First-principles data

## BaAg2SiTe4 in I222
r2SCAN+rVV10 results
energy of formation: -0.6 eV/atom

## Sr8Bi4O17 in Cm, monoclinic, (100) face
r²SCAN results
remark: perhaps lowered by a distortion
surface energy: 0.7 J/m2